DFT results

K2NaInP2 [Ibam, #72] by r2SCAN with spin–orbit coupling -> undoped conductivity over relaxation time (900 K) 0.00030 ×10¹⁸ per Ω m s